First-principles data

the tetragonal polymorph of ZrO2 (P42/nmc) (clamped to the polar phase's (011) plane at +1% biaxial strain, in its own lowest orientation) was studied in r2SCAN+rVV10, where its theoretical density equals 5.958 g cm⁻³ and its effective frequency of the polar phonons equals 165 cm-1.

Within r2SCAN+rVV10, ZrO2:Ce (Pca2₁, Ce on 6.25% of cation sites) ((111) film at -3% biaxial strain, one quasi-random Zr30Ce2O64 cell) is found to have a theoretical density of 6.302 g cm⁻³ and an effective frequency of the polar phonons of 306 cm-1.

tetragonal (P42/nmc) ZrO2 with Ce on 12.5% of the cation sites (clamped to the polar phase's (001) plane at +2% biaxial strain, in its own lowest orientation, one quasi-random Zr28Ce4O64 cell) was studied in r2SCAN+rVV10 (remark: the tetragonal cell is distorted, and is tetragonal only on average), where its theoretical density equals 5.943 g cm⁻³ and its effective frequency of the polar phonons equals 329 cm-1.

tetragonal (P42/nmc) Hf0.5Zr0.5O2 co-doped with 3.12 at.% In and 3.12 at.% Ta (cation basis) (stress-free, one quasi-random Hf15Zr15InTaO64 cell) was studied in r2SCAN+rVV10, where its theoretical density equals 8.350 g cm⁻³.